Simulation summary

Q: What does rev-vdW-DF2//r²SCAN+rVV10 give for NH on am-HfO₂ with a surface OH concentration of 6.7×10¹⁴ cm⁻² (molecular adsorption, coverage 0.84 nm⁻²) (remark: not checked against measurements; one small patch, and a learned potential made the glass; a bond of the surface opens)?
A: The adsorption energy (negative if bound) is -2.33 eV.

Task: estimate the r²SCAN+rVV10 in VASP result for SiH2(NHtBu)2 adsorbed on α-cristobalite SiO2(101) with 4.9 Si-CH3 per nm² (molecular adsorption, coverage 0.61 nm⁻²) (remark: not checked against measurements).
Answer: adsorption energy (negative if bound) -0.53 eV

Q: What does HSE06-D3//r²SCAN+rVV10 give for BEt3 adsorbed on hydroxylated α-Al2O3(0001), with 15.3 bridging OH per nm² (molecular adsorption, coverage 0.73 nm⁻²) (remark: not checked against measurements)?
A: The adsorption energy (negative if bound) is -0.80 eV.

Task: estimate the CCSD(T)-corrected RPA+rSE//r²SCAN+rVV10 result for BCl3 adsorbed on bare Si(100), with buckled dimers (p(2×2)) (coverage 0.85 per nm², intact) (remark: not checked against measurements; at best metastable, as a reacted form is lower in r2SCAN+rVV10).
Answer: adsorption energy (negative if bound) -1.03 eV